{"formula": "(OH + H)/Ge(100)-(2×1) (one pair per dimer, all OH on one side of the row)", "case": "Cl atom (bonded to Ge of the surface; accepting an H bond from O) of reacted Cl2 (split into Cl (on Ge) and Cl (with no bond to the surface)), adsorbed at an areal density of 0.78/nm²", "xc": "HSE06 ΔSCF on r2SCAN+rVV10 geometries", "remark": "other products may be lower", "core-level Cl 2p3/2 binding energy (from the vacuum level of the adsorbate-free surface, calibrated to one measured line) [eV]": 203.39}
{"formula": "non-polar orthorhombic (Pbcn) HfO2 with Sr on 6.25% of the cation sites and W on 6.25% of the cation sites", "case": "stress-free, one quasi-random Hf28Sr2W2O64 cell", "xc": "r2SCAN+rVV10", "remark": "not checked against measurements", "shortest edge of the pseudocubic cell [Å]": 4.979, "middle edge of the pseudocubic cell [Å]": 5.165, "longest edge of the pseudocubic cell [Å]": 5.625}